DFT results

Q: What does r2SCAN+rVV10+SOC give for hexagonal CdCsP (space group P63/mmc, No. 194)?
A: The hole mass (harmonic mean over directions) is 0.145 m_e.

Q: What does HISS give for rhombohedral ordered In0.6Ga0.4As0.4Sb0.6 (space group R3m, No. 160)?
A: The calculated band gap is 0.2 eV.

Task: estimate the r2SCAN+D3(BJ) result for tetragonal xenon dibromide (space group I4/mmm, No. 139) (remark: doubtful).
Answer: mean electron mass 0.70 electron masses

Task: estimate the DFT (LDA) result for rhombohedral Al7As3P3Sb (space group R3m, No. 160).
Answer: calculated smallest direct gap 0.680 eV

Q: What does BLYP give for Pt7Ag (space group Fm-3m)?
A: The density of states within about 0.2 eV of the Fermi level is 1.317 states/eV per atom.

Q: What does hybrid DFT (HSE06) give for rhombohedral BCa2HN2 (space group R-3m, No. 166)?
A: The calculated band gap is 4.2 eV.

Task: estimate the SG4 result for CsRbNa2S2 (space group P4mm).
Answer: calculated smallest direct gap 2.489 eV

Task: estimate the hybrid DFT (HSE06) result for orthorhombic ordered In0.25Al0.75P0.5As0.5 (space group Amm2, No. 38) (+2.4% uniaxial strain along [100]).
Answer: calculated band gap 1.9 eV